Calculations on a Cl atom (bonded to B, and to Ti of the surface; one of 3 alike) of intact adsorbed BCl3 on clean C54-TiSi$_{2}$(001) (coverage = 0.64/nm2) with r2SCAN ΔSCF on r2SCAN+rVV10 geometries (remark: its lab check passed, but had no case like this; the thin slab distorts; the surface is metastable, as it has a lower form) yield a core-level Cl 2p3/2 binding energy (from the Fermi level, calibrated to one measured line) of 199.98 eV.
Calculations on a C atom (in a molecule with no bond to the surface; bonded to 3 F and C; one of 2 alike) of intact adsorbed hexafluoroacetylacetone (enol) on hydroxylated α-Al2O3(0001), with 15.3 bridging OH per nm² (coverage 0.73 per nm²) with PBEsol ΔSCF on r2SCAN+rVV10 geometries (remark: its lab check passed, but had no case like this; at best metastable, as a reacted form is lower; less sure, as electrons probably drifted into a level that the hole pulls down) yield a core-level C 1s binding energy (from the vacuum level of the adsorbate-free surface, calibrated to one measured line) of 297.41 eV.